Crystal, Symmetry, Functional, Mean Bader basin volume (Bi) [Å³], Mean Bader basin volume (Se) [Å³], Mean Bader basin volume (S) [Å³]
Bi4Se3S3, Pmc21, r2SCAN+rVV10, 23.6, 29.8, 27.4